HfAl3B8 (P6/mmm)
functional: PET-OMAD-S (machine-learned potential)
c44: 54.06 GPa
ω_max(Γ) of the simulation cell: 948.9 1/cm
excess enthalpy over a mechanical mixture of P6/mmm HfB2 and P6/mmm AlB2: 40.49 meV atom⁻¹
isotropic Poisson ratio (VRH): 0.247
isotropic aggregate VP: 8.019 km s⁻¹
speed of sound (shear waves, polycrystal): 4.646 km s⁻¹

scheelite-type SrMoO4
functional: r2SCAN
directionally averaged hole effective mass (harmonic mean): 2.500 mₑ

fcc Pd, +2.25% (001) biaxial strain
functional: LDA
DOS near EF (about ±0.2 eV): 2.088 states/eV per atom
average Fermi velocity: 3.034 10⁵ m/s
Drude ħω_p (rms average over x, y and z): 7.523 eV
ħω_p,ab: 7.536 eV
ħω_p,c: 7.496 eV
ρ0λ averaged over transport directions: 4.069 10⁻¹⁶ Ω m²
experiment: unstrained Pd (Fm-3m): plasma energy = 6.5 eV (crystalline, Drude range up to 0.16 eV, damping 0.16 eV, optical), plasma energy = 5.5 eV, plasma energy = 6.5 eV (crystalline, Drude fit)

zincblende SnGe, -1.5% (001) biaxial strain
functional: PET-OMAD-S (machine-learned potential)
mean atomic volume: 28.1 A^3/atom

YScAlN3 (P3m1)
functional: SevenNet-l3i5 (machine-learned potential)
VRH shear modulus G: 92.46 GPa
aggregate Young's modulus Y (VRH): 236.8 GPa
c11: 301.5 GPa
c12: 131.6 GPa
c13: 94.87 GPa
c33: 376.6 GPa

c-Si, at p = 4.5 GPa
functional: PBEsol
remark: without LO-TO splitting
top zone-centre optical mode: 531 1/cm
experiment: Si (Fd-3m) at ambient pressure: highest zone-centre phonon = 520 cm⁻¹ (Raman scattering)

B2 RuZr
functional: r2SCAN
electron-phonon mass enhancement parameter λ: 0.160
average distance an electron travels between collisions at 300 K: 35.20 nm

1T-LiTiS2 (P-3m1), -0.8% biaxial strain in the (11-20) plane
functional: PBEsol
DOS near EF (about ±0.2 eV): 0.480 states/eV per atom
average Fermi velocity: 3.956 10⁵ m/s
Drude ħω_p (rms average over x, y and z): 3.937 eV
ρ0λ averaged over transport directions: 14.04 10⁻¹⁶ Ω m²
strain energy per atom: 0.964 meV atom⁻¹
⟨σ∥⟩ (tension positive): -1.299 GPa